Computed values

HSE06+BSE predicts that Br2Cl2F2K2Si (space group #69) has a binding energy E_b of the lowest-energy direct exciton of 1.484 eV and a refractive index at 589 nm including excitonic effects of 1.771.